Calculations on Rb₂CdTiS₄ (Pmmn, #59) with r2SCAN+rVV10 yield an electron band mass of 1.30 m0.
With r2SCAN+rVV10, we obtain for RbAg2BiBr6 (R3) an electron band mass of 0.80 m0.
Calculations on PmAcS3 (Pnma) with r2SCAN+rVV10 yield an electron band mass of 0.44 m0.
Calculations on C₂₄H₄₄N₂O₄ (P1̄, #2) with r2SCAN+rVV10 yield an electron band mass of 8.40 m0.
Calculations on calcium magnesium pyrophosphate (P1̄, #2) with r²SCAN yield an electron band mass of 0.51 m0.
Calculations on C₃₀H₃₀Dy₂N₂O₁₆ (P1̄, #2) with r2SCAN+rVV10 yield an electron band mass of 41.00 m0.
With r²SCAN, we obtain for Y3NbO7 (C2221) an electron band mass of 1.60 m0.
With r²SCAN, we obtain for K₃AgPb₂O₆ (C2/m, #12) an electron band mass of 0.40 m0.
With r2SCAN+rVV10, we obtain for ordered ZrSe₁.₅S₁.₅ (Pm, #6) an electron band mass of 0.74 m0.
With r²SCAN, we obtain for ordered Ba₀.₅Sr₀.₅AgSeF (P4mm, #99) an electron band mass of 0.34 m0.
Calculations on LiV₃O₆ (P1, #1) with r2SCAN+U yield an electron band mass of 7.70 m0.
With r2SCAN+rVV10, we obtain for Cs₃PrTm₂Se₆ (C2/m, #12) an electron band mass of 0.48 m0.